First-principles data

According to DFT-r2SCAN, Hf$_{2}$Zr$_{2}$CN$_{3}$ (01$\bar{1}$5) (R$\bar{3}$m) has an E$_{vac}$ − E$_{F}$ of 3.01 eV.
According to Boltzmann equation in r²SCAN, α-aluminum arsenate has an off-diagonal share of the lattice thermal conductivity at 300 K from r2SCAN Boltzmann transport of 9.21 %, a lattice thermal conductivity anisotropy ratio κ$_{max}$/κ$_{min}$ at 300 K (BTE, r2SCAN) of 2.15, a minimum principal component of κ$_{ph}$(300 K) from the BTE at the r²SCAN level of 3.41 W m-1 K-1, a r2SCAN BTE mode-averaged phonon linewidth normalized by frequency at 300 K of 1.84 % and a mean phonon thermal conductivity at 300 K calculated with the r2SCAN functional of 4.7 W m-1 K-1.
At the r²SCAN+U level, RhTiTaO$_{6}$ (P4$_{2}$nm) shows a cell volume per atom of 11.0 Å3/atom.
At the r²SCAN+rVV10 level, WMoSe$_{2}$S$_{2}$ (102) (Pm) (remark: may be polar) shows a specific surface energy of 0.97 J/m^2.
At the DFT-HSE06 level, ZrSnO4 (P2/c) shows a calculated E$_{gap}$ of 5.30 eV.
At the DFT-r2SCAN level, MgNb$_{2}$O$_{4}$ (Pbcn) shows a cell volume per atom of 11.2 Å3/atom.
According to MPB, on r²SCAN+rVV10 with the gap of HSE06, BeS (P42/mnm) has a short-wavelength limit of anomalous group-velocity dispersion in a waveguide of 561 nm.
At the DFT-r2SCAN level, TiNbO4 (I41md) shows a cell volume per atom of 11.2 Å3/atom.
According to DFT-r2SCAN, SrHg$_{3}$Ti$_{4}$O$_{12}$ (Im$\bar{3}$) has a ρ$_{calc}$ of 7.76 g/cm³, a formation energy with respect to competing phases of 41 meV/atom and an atomisation energy per atom of 5.23 eV per atom.
According to DFT-r2SCAN, Al$_{7}$Si$_{2}$P$_{7}$ (R3m) has a rigidity modulus of 52 GPa and a Young's modulus (Y) of 131 GPa.
At the a thermal average over PBEsol's bands (fitted to HSE06's, with spin-orbit coupling) level, WTeSe (P-6m2) (carriers: holes) shows a conductivity effective mass of holes from the HSE06 band structure of 0.601 m0.
According to r²SCAN+U, calcium ferrate(IV) (CaFeO$_{3}$) (Pnma) has a bulk modulus of 171 GPa.
At the DFT-r2SCAN level, MgHf6N8 (Fm-3m) shows a formation energy from the elements of -1.81 eV per atom.
According to DFT-r2SCAN, LiMg$_{4}$HgSi (P4/mmm) (wavelength: 200, thickness: 10) has a smallest principal value of ħω_p of 3.17 eV, a principal plasma energy ratio ħω_p,mid/ħω_p,max of 1, a 200 nm reflectivity of 71 %, a −ε$_{1}$/ε$_{2}$ at 200 nm of 2.22, a L* value of 78 and a colour coordinate a* of 4.
At the DFT-r2SCAN level, Sc2CdZn (Fm-3m) shows a ρ$_{calc}$ of 5.49 g/cm³, a formation energy with respect to competing phases of 27 meV/atom, an atomisation energy per atom of 2.99 eV per atom and a total DOS at the Fermi energy of 0.79 per eV per atom.
At the DFT-HSE06 level, orthorhombic perovskite lanthanum manganite shows a maximum local moment m$_{max}$ of 3.29 μB, a μ_0M_s of 0.00 T and an energy of the lowest non-ferromagnetic order relative to the ferromagnetic state of -6 meV per magnetic atom. Experimentally, LaMnO3 (Pnma) has an ordered moment of 3.7 μB (for Mn).